First-principles data

[hybrid DFT (HSE06)] monoclinic hafnium oxide, (W_Hf + V_O) complex, at the O site with 3 Hf neighbors (average distance 2.08 Å), spin moment 3 μB in the -1 charge state and 2 μB in the -2 charge state (remark: the spin is unsure): (1-/2-) double acceptor level above the valence band = 4.88 eV, (1-/2-) double acceptor level below the conduction band = 0.84 eV